AlN (hexagonal, P63mc) with 2.78% Sn occupancy on the Al site (1.3×10²¹ cm⁻³) (periodic dopant array, charge state q = 0, cell fixed to the undoped r2SCAN lattice, local symmetry 3m) was studied in DFT (r2SCAN) (remark: not checked against measurements), where its average bond length around Sn equals 2.147 angstrom, its shortest bond length around Sn equals 2.111 angstrom, its longest bond length around Sn equals 2.253 angstrom, its off-centre displacement of tin equals 0.06 angstrom, its magnetic moment per dopant atom equals 1 Bohr magnetons and its avg. NN bond length of the replaced host atom (undoped) equals 1.891 angstrom.